When a nanosheet of PtHf3S8 is calculated with optPBE-vdW, the theoretical widest gap near the Fermi level is 1.296 eV and the theoretical gap between filled and empty levels is 1.296 eV.
We ran vdW-DF3-opt2 on the (100) surface of Sr2Zn3As2O2 (I4/mmm) (8.1 Å film) and found that its electron affinity is 3.76 eV.
We ran optB88-vdW on Al_Ge (6-fold site) in Mg4Ca3Ge4 (No. 12) (sublattice concentration 1/12) (remark: doubtful: it includes the strain energy of another functional's geometry) and found that its substitution energy is 1.16 eV.
When the (010) surface plane of Ag2Ba4N (No. 11) (11.5 Å slab) is calculated with r2SCAN+SOC (remark: doubtful: it includes the strain energy of another functional's geometry), the surface energy is 0.33 J/m².